First-principles data

Compound & Space group & Functional & Result \\
\hline
ZrGeF6 & Cmme & r²SCAN+rVV10 & n(Zr 4d) per atom summed over filled states 1.5; centre of gravity of the occupied Zr 4d states with respect to the top of the valence band -4.71 eV; n(Ge 4s) per atom summed over filled states 1.8; centre of gravity of the occupied Ge 4s states with respect to the top of the valence band -3.38 eV; n(Ge 4p) per atom summed over filled states 0.8; centre of gravity of the occupied Ge 4p states with respect to the top of the valence band -3.88 eV \\
orthorhombic Ca$_{2}$CuAu & #38 & DFT-r2SCAN & n(Cu 3d) per atom summed over filled states 9.9; centre of gravity of the occupied Cu 3d states with respect to the Fermi energy -2.87 eV; n(Au 5d) per atom summed over filled states 9.8; centre of gravity of the occupied Au 5d states with respect to the Fermi energy -5.08 eV \\
hexagonal SrNi$_{6}$Ga$_{4}$ & #187 & DFT-r2SCAN & n(Ni 3d) per atom summed over filled states 8.9; centre of gravity of the occupied Ni 3d states with respect to the Fermi energy -1.83 eV; n(Ga 4s) per atom summed over filled states 1.3; centre of gravity of the occupied Ga 4s states with respect to the Fermi energy -6.87 eV; n(Ga 4p) per atom summed over filled states 2.5; centre of gravity of the occupied Ga 4p states with respect to the Fermi energy -3.44 eV \\
IrCuZn & P3m1 & DFT-r2SCAN & n(Ir 5d) per atom summed over filled states 8.2; centre of gravity of the occupied Ir 5d states with respect to the Fermi energy -3.15 eV; n(Cu 3d) per atom summed over filled states 9.8; centre of gravity of the occupied Cu 3d states with respect to the Fermi energy -3.07 eV; n(Zn 3d) per atom summed over filled states 10; centre of gravity of the occupied Zn 3d states with respect to the Fermi energy -7.79 eV \\